Calculated properties

Formula, Space group, Theory, Drude plasma energy ħΩ_p [eV], Root mean square (RMS) electron velocity on the Fermi surface [×10⁵ m/s], Electrical resistivity times electron MFP [×10⁻¹⁶ Ω m²], Minimum unscreened plasma frequency [eV], Highest plasma frequency ωp in any direction [eV], Resistivity–mean free path product along the best axis [×10⁻¹⁶ Ω m²]
CaLa₄Ir₂, Ima2, r²SCAN, 1.67, 2.03, 38.9, 1.62, 1.74, 36.9
YRuZn₂, Pnma, r²SCAN, 2.90, 3.29, 20.3, 2.17, 3.58, 13.2
YRh₄B₄, P4₂/n, r²SCAN, 2.32, 3.27, 31.7, 1.88, 3.00, 20.1
Zr₆Ru₅Ir, Immm, r²SCAN, 4.31, 5.49, 16.2, 4.19, 4.51, 14.1